Simulation summary

transition-state theory on HSE06-D3(BJ)//r2SCAN+rVV10 gives the reaction [C2H5O]* + Hf(NMe2)4 → NMe2* + [C2H5O]Hf(NMe2)3 (Hf(NMe2)4 = tetrakis(dimethylamido)hafnium) at a full inhibitor layer of ethanol (bound by EtOH + OH* → C2H5O* + H2O; 4.1 per nm²), less one molecule per cell, on a-TiO2 slab with 4.1 surface OH per nm² (1.46 nm² cell, gas at 10 Pa) (remark: not checked against measurements; a higher saddle may lie on the way; in the adsorbed product the ligand only bridges to the surface; no saddle was found; one patch of a glass that a learned potential made; the products lie above the transition state; with estimated vibrations) a log10 of the net rate per site in s⁻¹, ignoring competing reactions (150 °C) of 1.7, a log10 of the net rate per site in s⁻¹, ignoring competing reactions (250 °C) of 2.9 and a log10 of the net rate per site in s⁻¹, ignoring competing reactions (350 °C) of 2.9.
transition-state theory on optB88-vdW//r2SCAN+rVV10 gives the reaction Mo(PhEt)2 → C16H19Mo* + H* (by C-H scission, on the surface's metal atoms; Mo(PhEt)2 = bis(ethylbenzene)molybdenum) at a full inhibitor layer of bis(dimethylamino)dimethylsilane (bound by SiMe2(NMe2)2 → SiC4H12N* + C2H6N*; 1.1 per nm²), less one molecule per cell, on clean TiN(100) surface (1.78 nm² cell, gas at 10 Pa) (remark: not checked against measurements; a structure isn't fully relaxed; from a constrained structure, not a true saddle; with estimated vibrations) a log10 of the net rate per site in s⁻¹, ignoring competing reactions (150 °C) of -1.0, a log10 of the net rate per site in s⁻¹, ignoring competing reactions (250 °C) of -1.2 and a log10 of the net rate per site in s⁻¹, ignoring competing reactions (350 °C) of -1.2.
transition-state theory on r2SCAN+rVV10 gives the reaction O-H* + PH2(tBu) → O-PH2* + isobutane (PH2(tBu) = (tert-butyl)phosphine) on a-Al2O3 slab with 7.2 surface OH per nm² (1.11 nm² cell, gas at 10 Pa) (remark: this method missed its lab check on sticking probabilities; one patch of a glass that a learned potential made; other bonds change too; the slab has a lower form; with estimated vibrations) a log10 of the net rate per site in s⁻¹, ignoring competing reactions (150 °C) of -24.1, a log10 of the net rate per site in s⁻¹, ignoring competing reactions (250 °C) of -19.5, a log10 of the net rate per site in s⁻¹, ignoring competing reactions (350 °C) of -16.3 and a log10 of the net rate per site in s⁻¹, ignoring competing reactions (450 °C) of -14.0.
transition-state theory on r2SCAN+rVV10 gives the reaction O-[C6H11]* + Hf(NMe2)4 → O-Hf(NMe2)3* + [C6H11]NMe2 (Hf(NMe2)4 = tetrakis(dimethylamido)hafnium) at a full inhibitor layer of 3-hexyne (bound by hexyne + H* → C6H11*; 2.5 per nm²) on amorphous HfO2 with 6.7 OH per nm² (1.19 nm² cell, gas at 10 Pa) (remark: not checked against measurements; an unconfirmed saddle; one patch of a glass that a learned potential made; the separated products may be too high; with estimated vibrations) a log10 of the net rate per site in s⁻¹, ignoring competing reactions (150 °C) of -15.0, a log10 of the net rate per site in s⁻¹, ignoring competing reactions (250 °C) of -13.3 and a log10 of the net rate per site in s⁻¹, ignoring competing reactions (350 °C) of -12.2.
transition-state theory on optB88-vdW//r2SCAN+rVV10 predicts that the reaction Si-H* + RuCpEt(CO)2 → Si-Et* + RuH(C5H5)(CO)2 (RuCpEt(CO)2 = dicarbonyl(cyclopentadienyl)(ethyl)ruthenium) on Si(100)-(2×1) with H-Si-Si-H surface dimers (one H per dimer atom) (1.18 nm² cell, gas at 10 Pa) (remark: r2SCAN+rVV10 missed its lab check on sticking probabilities; a lower path may exist; with estimated vibrations) has a log10 of the net rate per site in s⁻¹, ignoring competing reactions (150 °C) of -17.6, a log10 of the net rate per site in s⁻¹, ignoring competing reactions (250 °C) of -14.4, a log10 of the net rate per site in s⁻¹, ignoring competing reactions (350 °C) of -12.2 and a log10 of the net rate per site in s⁻¹, ignoring competing reactions (450 °C) of -10.6.
transition-state theory on rev-vdW-DF2//r2SCAN+rVV10 gives the reaction Mo(NtBu)2(NMe2)2 → Mo(NtBu)2(NMe2)* + NMe2* (Mo(NtBu)2(NMe2)2 = bis(tert-butylimido)bis(dimethylamido)molybdenum) at a full inhibitor layer of aniline (bound by aniline → C6H6N* + ½ H2; 2.0 per nm²), less one molecule per cell, on bare W(110) (1.48 nm² cell, gas at 10 Pa) (remark: not checked against measurements; with estimated vibrations) a log10 of the net rate per site in s⁻¹, ignoring competing reactions (150 °C) of 4.2, a log10 of the net rate per site in s⁻¹, ignoring competing reactions (250 °C) of 4.1 and a log10 of the net rate per site in s⁻¹, ignoring competing reactions (350 °C) of 2.5.
transition-state theory on ωB97M-V//r2SCAN+rVV10 predicts that the reaction Ru(dmbd)(CO)3 → Ru(dmbd)(CO)2* + CO (Ru(dmbd)(CO)3 = tricarbonyl(2,3-dimethylbutadiene)ruthenium) at a full inhibitor layer of butylphosphonic acid (bound by BuPO3H2 + OH* → PC4H10O3* + H2O; 3.4 per nm²) on a-SiO2 slab with 4.1 surface OH per nm² (1.45 nm² cell, gas at 10 Pa) (remark: not checked against measurements; from a constrained structure, not a true saddle; one patch of a glass that a learned potential made; the final products' energy is unknown; the slab has a lower form; with estimated vibrations) has a log10 of the net rate per site in s⁻¹, ignoring competing reactions (150 °C) of -52.6, a log10 of the net rate per site in s⁻¹, ignoring competing reactions (250 °C) of -42.8 and a log10 of the net rate per site in s⁻¹, ignoring competing reactions (350 °C) of -36.0.
transition-state theory on r2SCAN+rVV10 predicts that the reaction [C7H5O2]* + Ru(tmm)(CO)3 → [C7H5O2]Ru(tmm)(CO)2* + CO (Ru(tmm)(CO)3 = tricarbonyl(trimethylenemethane)ruthenium) at a full inhibitor layer of benzoic acid (bound by PhCOOH + NH2* → C7H5O2* + NH3; 4.3 per nm²), less one molecule per cell, on amorphous Si3N4 with 4.3 NH2 and 4.3 NH per nm² (1.16 nm² cell, gas at 10 Pa) (remark: not checked against measurements; its edge-sharing tetrahedra may be unusually reactive; one patch of a glass that a learned potential made; the slab has a lower form; with estimated vibrations) has a log10 of the net rate per site in s⁻¹, ignoring competing reactions (150 °C) of -16.9, a log10 of the net rate per site in s⁻¹, ignoring competing reactions (250 °C) of -13.7 and a log10 of the net rate per site in s⁻¹, ignoring competing reactions (350 °C) of -11.5.
transition-state theory on r2SCAN+rVV10 predicts that the reaction HfCp(NMe2)3 → C11H22HfN3* + H* (by C-H scission; HfCp(NMe2)3 = (cyclopentadienyl)tris(dimethylamido)hafnium) at a full inhibitor layer of pyridine (bound by pyridine → pyridine*; 2.5 per nm²) on clean (0001) surface of ruthenium (1.57 nm² cell, gas at 10 Pa) (remark: not checked against measurements; a product has no bond to the surface, and might desorb; an unconfirmed saddle; assumes that the H is carried off; with estimated vibrations) has a log10 of the net rate per site in s⁻¹, ignoring competing reactions (150 °C) of -6.8, a log10 of the net rate per site in s⁻¹, ignoring competing reactions (250 °C) of -6.8 and a log10 of the net rate per site in s⁻¹, ignoring competing reactions (350 °C) of -6.8.
transition-state theory on r2SCAN+rVV10 gives the reaction O-H* + Ru(dmbd)(CO)3 → O-Ru(CO)3(dmbd·H)* (Ru(dmbd)(CO)3 = tricarbonyl(2,3-dimethylbutadiene)ruthenium) on amorphous Ta2O5 with 4.7 OH per nm² (1.27 nm² cell, gas at 10 Pa) (remark: this method missed its lab check on sticking probabilities; a lower path may exist; one patch of a glass that a learned potential made; the product can fall back, so it assumes a further step that takes 1 s; the slab has a lower form) a log10 of the net rate per site in s⁻¹, ignoring competing reactions (150 °C) of -2.0, a log10 of the net rate per site in s⁻¹, ignoring competing reactions (250 °C) of -4.5, a log10 of the net rate per site in s⁻¹, ignoring competing reactions (350 °C) of -6.2 and a log10 of the net rate per site in s⁻¹, ignoring competing reactions (450 °C) of -7.5.
transition-state theory on r2SCAN+rVV10 gives the reaction Cl* + Si2H6 → SiH3* + SiH3Cl on Cl-terminated Si0.5Ge0.5(100)-(2×1) (one Cl per dimer atom) (1.22 nm² cell, gas at 10 Pa) (remark: this method missed its lab check on sticking probabilities; a lower, reacted state exists; one random arrangement of the alloy; with estimated vibrations) a log10 of the net rate per site in s⁻¹, ignoring competing reactions (150 °C) of -18.3, a log10 of the net rate per site in s⁻¹, ignoring competing reactions (250 °C) of -14.7, a log10 of the net rate per site in s⁻¹, ignoring competing reactions (350 °C) of -12.3 and a log10 of the net rate per site in s⁻¹, ignoring competing reactions (450 °C) of -10.4.
transition-state theory on r2SCAN+rVV10 gives the reaction aniline → NHPh* + H* (by N-H scission) on clean (110) surface of copper (1.08 nm² cell, gas at 10 Pa) (remark: this method missed its lab check on sticking probabilities; assumes that the H is carried off) a log10 of the net rate per site in s⁻¹, ignoring competing reactions (150 °C) of 1.5, a log10 of the net rate per site in s⁻¹, ignoring competing reactions (250 °C) of 3.6, a log10 of the net rate per site in s⁻¹, ignoring competing reactions (350 °C) of 4.1 and a log10 of the net rate per site in s⁻¹, ignoring competing reactions (450 °C) of 3.8.